## Cl replacing Ir at the coincidence heterointerface of IrAl(110) and the Ta-terminated (0001) face of WC-prototype TaN, substituting on the most compressed Ir site, one solute atom per 1.14 nm², matched at 9:16 surface cells, rotated by 5.9°, TaN strained by -0.4% and -4.2%
r²SCAN results
remark: not checked against measurements; an idealized interface, with no sites tried inside the TaN
segregation energy relative to a substitutional site in bulk IrAl (negative = favorable segregation): 0.10 eV